Computed values

Task: estimate the MACE-MPA-0 (machine-learned potential) result for Zr2CuAuIn (space group Cmmm).
Answer: G_VRH 32.97 GPa and polycrystalline Young's modulus (Hill) 89.21 GPa

Task: estimate the PET-OMAD-S (machine-learned potential) result for ZrHf₄N₅ (space group I4/m).
Answer: G_VRH 153.5 GPa, polycrystalline Young's modulus (Hill) 385.4 GPa, elastic stiffness coefficient c11 532.0 GPa, elastic stiffness coefficient c12 149.7 GPa, elastic stiffness coefficient c13 105.7 GPa and elastic stiffness coefficient c33 579.1 GPa